{"compound": "Nb-doped 2H-MoS₂ (P63/mmc, 12.5% of Mo sites substituted, 2.3×10²¹ cm⁻³)", "system": "bulk layered crystal, periodic array of neutral dopants, at the undoped r2SCAN+rVV10 lattice", "method": "r2SCAN on r2SCAN+rVV10 geometries", "remark": "the same calculation in HSE06 missed its lab check", "change in m_opt with SOC relative to without SOC (undoped host, RBA, matched hole density) [%]": 0.0}
{"compound": "InAs (F-43m) with Mg on 6.25% of the In sites (1.1×10²¹ cm⁻³)", "system": "periodic array of neutral dopants, at the undoped r2SCAN+rVV10 lattice", "method": "r²SCAN", "remark": "the same calculation in HSE06 missed its lab check", "change in m_opt with SOC relative to without SOC (undoped host, RBA, matched hole density) [%]": 20}
{"compound": "InP:Si (F-43m, N_Si = 7.3×10²⁰ cm⁻³, 3.7% of P sites)", "system": "periodic array of neutral dopants, at the undoped r2SCAN+rVV10 lattice", "method": "r²SCAN", "remark": "the same calculation in HSE06 missed its lab check", "change in m_opt with SOC relative to without SOC (undoped host, RBA, matched hole density) [%]": 7}
{"compound": "3.0×10²¹ cm⁻³ N-doped SiC (polytype 4H, P63mc, C-site dopant fraction 6.25%)", "system": "periodic array of neutral dopants, site beside 4 Si (quasi-cubic), at the undoped r2SCAN lattice, site symmetry 3m", "method": "r²SCAN", "remark": "the same calculation in HSE06 missed its lab check; another form is close in energy, and other methods may prefer it", "change in the electron optical mass on including SOC (rigid bands of the undoped host filled with as many electrons) [%]": 0.0}